PBE+U predicts that Mn2Ca2SrO6 (space group #139) has a V/N of 13.2 Å^3/atom. r2SCAN+D3(BJ) gives WSTe (space group #160) an E_form of -0.48 eV per atom. vdW-DF-cx predicts that titanium orthosilicate (space group #5) (at 4 GPa) has a calculated bandgap of 3.87 eV. DFT-PBEsol gives Cu2NiCo (space group #44) a magnetization M of 0.50 Bohr magnetons per atom. optB88-vdW predicts that AlGaPSb (space group #25) has a V/N of 25.3 Å^3/atom. DFT-r2SCAN gives a two-dimensional structure of ZrYCl2 a minimum optical phonon frequency ω_min at the Γ point (imaginary modes negative) of 77.80 cm⁻¹. GFN1-xTB (tight binding) predicts that NiCo3Si8 (space group #139) has a V/N of 13.9 Å^3/atom. rigid-ion Morse (force field) predicts that Zr2SrBaO6 (space group #38) (remark: doubtful) has a bulk modulus B0 of 181 GPa.